First-principles data

crystal & symmetry & theory & result \\
\hline
Ag4InGa & C2/m & r2SCAN & bare conduction-electron plasma energy E$_{p}$ 7.64 eV; smallest principal value of unscreened ħω_p 7.07 eV; energy of the lowest-lying plasmon 8.89 eV; negative of the ratio of the real to the imaginary part of the permittivity at 633 nm 0.97; solar absorptance at zero transmittance 22 %; luminous transmittance of a 10 nm thick film 27 % \\
FeZnLiNa$_{3}$O$_{6}$ & C2 & r2SCAN+U & mean atomic volume 10.1 A^3/atom \\
ZnCa$_{2}$Ge & P2$_{1}$/m & r2SCAN & interband imaginary permittivity ε″ at 3 eV 11; interband imaginary permittivity ε″ at 5 eV 5.4 \\
SnCrAgS$_{4}$ & Imma & r2SCAN & conduction-band density-of-states effective mass 0.37 m_e; N$_{C}$ (300 K) 5.5e+18 cm⁻³; energy offset of the next same-spin conduction band 0.11 eV; effective hole mass 1.3 m_e; density-of-states mass m$_{d}$* for holes 3.0 m_e; hole effective density of states (Nv) at 300 K 1.3e+20 cm⁻³ \\